According to r²SCAN, the sodium magnesium uranium sulfide Na3Mg2US6 (C2/m) has a B_0 of 51 GPa.
According to r²SCAN, the Mo-Co-Ir compound MoCoIr2 (Amm2) has a B_0 of 307 GPa.